First-principles data

At the DFT-PBEsol level, the francium barium strontium fluoride Fr2BaSrF6 in Fm-3m, No. 225 (+2% biaxial strain in the (111) plane) shows a V/N of 23.8 Å3/atom.
At the r2SCAN+SOC level, Sc2AgAsSe2 in I-4m2, No. 119 shows a V/N of 27.8 Å3/atom.